DFT results

We ran HSE06 on the (010) Nb3MoCN2 surface in No. 71 (10.9-Å-thick slab) (remark: doubtful: it includes the strain energy of another functional's geometry) and found that its γ_surf is 1.85 J m⁻². When the (10-11) V2Pd2C surface in No. 166 (4.9-Å-thick slab) is calculated with PET-MAD-S 1.6 (machine-learned potential), the γ_surf is 2.10 J m⁻². We ran PBEsol on the (100) surface of BPSe4 in I-4 (5.6 Å film) and found that its γ_surf is 0.26 J m⁻². We ran r²SCAN on the (010) Zr2Co2Al surface in No. 71 (13.0-Å-thick slab) and found that its γ_surf is 2.19 J m⁻². We ran PET-OMat-S (machine-learned potential) on the (11-20) PtAu3 surface in No. 166 (4.3-Å-thick slab) and found that its γ_surf is 1.21 J m⁻². We ran LDA on the (010) MgCoGa2 surface in No. 14 (10.7-Å-thick slab) (remark: doubtful: it includes the strain energy of another functional's geometry) and found that its γ_surf is 1.74 J m⁻². When the (11-20) BeHfSi surface in No. 194 (5.5-Å-thick slab) is calculated with PBEsol, the γ_surf is 2.53 J m⁻². We ran HSE06 on the (001) LaZr8 surface in No. 139 (4.5-Å-thick slab) (remark: doubtful: it includes the strain energy of another functional's geometry) and found that its γ_surf is 1.13 J m⁻².